Simulation summary

* Ba2Ga3Al4Sn [No. 115]: r2SCAN meta-GGA reflectance at 450 nm 62 %, reflectance at 550 nm 60 %, reflectance at 633 nm 58 %, reflectance at 650 nm 58 %
* Ti4CuGa5 [No. 83]: r2SCAN meta-GGA average Ti Bader charge 1.04 e, average Cu Bader charge -0.42 e, average Ga Bader charge -0.75 e
* NiGeTaO6 [P42nm]: r2SCAN+U shifted to the HSE06 gap RI at 589 nm (polarization ⊥ c) 3.18, index of refraction for c-polarized light (589 nm) 2.72
* Pd15ZnBi4 [P4/mmm]: r2SCAN meta-GGA N_4d(E_F) of Pd in states/(eV·Pd atom) 0.33, N_3d(E_F) of Zn in states/(eV·Zn atom) 0.004, N_6s(E_F) of Bi in states/(eV·Bi atom) 0.041, N_6p(E_F) of Bi in states/(eV·Bi atom) 0.61
* CaRuF6 [R-3]: r2SCAN meta-GGA mean Bader basin volume V_Bader of Ca 12.1 Å3, mean Bader basin volume V_Bader of Ru 10.5 Å3, mean Bader basin volume V_Bader of F 16.0 Å3
* UPdAs2 [No. 129]: HSE06 hybrid DFT calculated band gap 0.0 eV
* Y6IrCl10 [P-1]: r2SCAN+rVV10 N(E_F) including spin-orbit coupling 0.12 per eV per atom, E_coh with spin-orbit coupling 4.95 eV/atom
* FeV(PO4)2F2 [No. 2]: r2SCAN+U formation energy from the elements -2.4 eV/atom
* Fe2CoRh [No. 123]: r2SCAN meta-GGA n(Fe 3d) per atom summed over filled states 6.5, centre of gravity of the occupied Fe 3d states with respect to the Fermi energy -3.83 eV, n(Co 3d) per atom summed over filled states 7.8, centre of gravity of the occupied Co 3d states with respect to the Fermi energy -3.08 eV, n(Rh 4d) per atom summed over filled states 8.4, centre of gravity of the occupied Rh 4d states with respect to the Fermi energy -3.33 eV
* Ba6RhN2Br3 [No. 12]: r2SCAN+rVV10 shifted to the HSE06 gap calculated E_onset − E_g 0.10 eV, direct-transition absorption onset at α = 10 × 10⁴ cm⁻¹ 2.04 eV, 589 nm absorption coefficient due to k-conserving transitions 9.6 per μm, η_max of an ideal 0.5 μm thick solar cell (direct transitions only) 22.6 %
* Ba3NpS6 [No. 167]: r2SCAN+rVV10 effective hole mass parallel to the ab plane 1.2 m_0, c-axis hole mass m_h,c 1.2 m_0
* La4ScTe5 [No. 139]: r2SCAN+rVV10 CIELAB lightness L* 49, CIE 1976 a* coordinate 6, CIELAB b* -5, C* value in CIELAB color space 8